DFT-LDA gives a two-dimensional (2D) nanosheet of InN$_{2}$P (bilayer, parallel stacking, N over N) a density of states within about 0.2 eV of the Fermi level of 0.229 states/eV per atom and a binding energy of the two layers of 0.164 J/m².